Formula & Space group & Case & Method & Remark & Result \\
\hline
wurtzite ZnO & P63mc & Te on O's site, net spin 0 μB at charge +2 and 1 μB at charge +1 & DFT-HSE06 & a lower electronic state was found; one vibration describes it poorly; such barriers missed their lab check, and real ones can be far lower & classical capture barrier from the configuration-coordinate curves (hole capture at charge +1) 0.27 eV \\
atomic B adsorbate on the CoAl (110) facet terminated by both Al and Co & - & 1.5 B atoms/nm², most stable site & BEEF-vdW on rescaled rev-vdW-DF2 geometries & the same calculation in rev-vdW-DF2 missed its lab check on pure metals & adsorption energy (B taken from gaseous BH3 minus 3/2 H2, negative if exothermic) -0.68 eV \\
amorphous Al2O3 on amorphous In3GaZn2O8 & - & O atom (bonded to 3 Al at 1.78 to 1.94 Å; 2.2 Å from the defect's centre; 5.3 Å into the amorphous Al2O3 from the other interface) at an O vacancy (charge +2; 5.2 Å into the amorphous Al2O3 from the interface) in a stack & r²SCAN ΔSCF on HSE06 geometries & atoms' shifts narrowly missed their lab check; one small model of the interface; includes a wider rearrangement of the stack & core-level O 1s binding-energy shift (relative to the same atom without the defect) 1.09 eV \\
RuAl(110) with 1.0 F per square nanometre adsorbed on its terrace & - & etch step *RuF2 + *F → RuF3(g) (the Ru is an adatom, and takes F from the terrace), 1.00 nm² cell & transition-state theory on rev-vdW-DF2//r²SCAN+rVV10 & not checked against measurements; a higher saddle may lie on the way; its electronic state is in doubt; r2SCAN+rVV10's magnetism here may be an artefact; the products lie above the transition state & log10 of the rate constant of crossing the barrier in s⁻¹ (25 °C) -2.5; log10 of the rate constant of crossing the barrier in s⁻¹ (250 °C) 4.0; log10 of the rate constant of crossing the barrier in s⁻¹ (600 °C) 7.5 \\
gaseous [GaBr3]2 & - & name: gallium tribromide dimer & binary-encounter-Bethe (BEB) theory on G0W0 levels//ωB97X-D3(BJ) & not checked against measurements & electron-impact ionization rate coefficient (Maxwellian electrons, kT = 2 eV) 7.9e-16 m³/s; electron-impact ionization rate coefficient (Maxwellian electrons, kT = 3 eV) 7e-15 m³/s; electron-impact ionization rate coefficient (Maxwellian electrons, kT = 5 eV) 4.6e-14 m³/s; electron-impact ionization rate coefficient (Maxwellian electrons, kT = 10 eV) 2.3e-13 m³/s \\
ordered AlSb0.5As0.5 & P-4m2 & Cr_Al center, an ordered alloy, with the pure elements as reservoirs & DFT-HSE06 & a hybrid suits this metal reservoir poorly; not checked against measurements & formation energy with Fermi level in mid gap 1.42 eV; most stable charge with Fermi level in mid gap 0.00 e; formation energy with Fermi level at valence band top (charge 0) 1.42 eV; formation energy with Fermi level at valence band top (charge -1) 2.21 eV \\
single Mn adatom at an A step (with a square microfacet) of Ru(0001) & - & - & transition-state theory on r²SCAN+rVV10 with PBEsol's prefactor & this method missed its lab check on barriers; the slab's magnetism may be an artefact & rate per path of hopping on the terrace (25 °C) 1.6e+10 s⁻¹; rate per path of hopping on the terrace (100 °C) 4.4e+10 s⁻¹ \\
amorphous In-Ga oxide (In:Ga = 1:1) & - & Ga atom (bonded to 4 O; 3.94 Å from the defect) at interstitial H (charge -1; as a hydroxyl; nearest metals In at 2.4 Å, Ga at 2.6 Å, In at 2.8 Å, Ga at 3.1 Å and Ga at 3.3 Å) & DFT-r2SCAN & such values missed their lab check; a learned potential made the glass; metals trap two of the electrons, and in HSE06 such forms are almost never as stable as charge +1 & quadrupole coupling C_Q of ⁷¹Ga 19.1 MHz; field-gradient asymmetry η 0.89 \\